formula  system  theory  remark  result
amorphous InGaZnO_x (In/Ga/Zn molar ratio 2/1/2)  O atom (bonded to 3 In and 1 Zn; 3.63 Å from the defect) at interstitial H (charge +1; as a hydroxyl; nearest metals Zn at 2.5 Å, In at 2.7 Å, Zn at 2.7 Å, In at 2.8 Å and In at 3.5 Å)  HSE06 on r2SCAN geometries  such values missed their lab check; a learned potential made the glass; includes a lasting rearrangement of the glass  NQCC C_Q for ¹⁷O 2.78 MHz
low-density non-crystalline InGaZnO4 (mass density 5.53 g/cm³)  O atom (bonded to 1 In and 3 Zn; 3.12 Å from the defect) at interstitial H (charge +1; as a hydroxyl; nearest metals Zn at 2.4 Å, Ga at 2.7 Å, Zn at 2.8 Å, Ga at 2.8 Å and Zn at 2.9 Å)  HSE06 on r2SCAN geometries  such values missed their lab check; a learned potential made the glass  NQCC C_Q for ¹⁷O 3.06 MHz
a-GaZnO (Ga:Zn = 2:1)  O atom (bonded to 2 Ga and 1 Zn at 1.82 to 2.01 Å) (the higher in coupling of 2 such), no defects, quench #7  LAK on r2SCAN geometries  such values missed their lab check; a learned potential made the glass  NQCC C_Q for ¹⁷O 4.78 MHz
amorphous InGaZnO_x (In/Ga/Zn molar ratio 1/3/2)  O atom (bonded to 1 In, 1 Ga and 2 Zn; 3.32 Å from the defect) at an O vacancy holding one H (charge +1; as H on metal; the missing O was bonded to 2 Ga and 1 Zn; nearest metals Ga at 1.8 Å, Ga at 1.9 Å, Zn at 2.2 Å, Ga at 2.9 Å and Zn at 3.4 Å)  DFT-r2SCAN  such values missed their lab check; a learned potential made the glass  NQCC C_Q for ¹⁷O 3.59 MHz; electric field gradient asymmetry parameter 0.38